DFT results

## Zn at the Σ7 (321)[-111] symmetric tilt grain boundary in fcc Ir, substituting on the most compressed Ir site, one solute atom per 0.83 nm²
r²SCAN results
remark: this method missed its lab check
segregation energy relative to a substitutional site in bulk Ir (negative = favorable segregation): 0.16 eV

## Mg segregant at the N-terminated Ir(111)/TiN(111) coincidence interface, ground-state interstitial site, one solute per 1.02 nm² of interface, 16:13 surface-cell match, rotation angle 13.9°, TiN under 0.8% and 0.8% in-plane strain
r²SCAN results
remark: not checked against measurements; an idealized interface, with no sites tried inside the TiN
segregation energy relative to a substitutional site in bulk Ir (negative = favorable segregation): -1.44 eV

## molybdenum at the coincidence-lattice interface between Ir(111) and the N-terminated (000-1) face of wurtzite-structure AlN, most open Ir site substituted (one solute per 0.77 nm²), 4:3 commensurate cells, misorientation 30°, AlN strains 1% and 1%
r²SCAN results
remark: not checked against measurements; an idealized interface, with no sites tried inside the AlN
segregation energy relative to a substitutional site in bulk Ir (negative = favorable segregation): 0.29 eV

## Ru at the Ir/β-Si3N4 coincidence phase boundary, (111) plane of Ir against (0001) plane of β-Si3N4, most open Ir site substituted (one solute per 1.60 nm²), 25:3 commensurate cells, misorientation 30°, Si3N4 strains 3.2% and 3.2%
r²SCAN results
remark: not checked against measurements; an idealized interface, with no sites tried inside the Si3N4
segregation energy relative to a substitutional site in bulk Ir (negative = favorable segregation): 0.12 eV